| Formula | Space group | Functional | Result |
|---|---|---|---|
| Pd2Si3 | P63/mmc | WC | DOS near E_F (about ±0.2 eV) 0.274 states/eV per atom |
| Pt2Se3 | R-3m | rVV10 | DOS near E_F (about ±0.2 eV) 0.546 states/eV per atom; Hill shear modulus 27.56 GPa; VRH-averaged elastic modulus E 73.16 GPa; c11 123.4 GPa; c12 67.29 GPa; c13 50.75 GPa |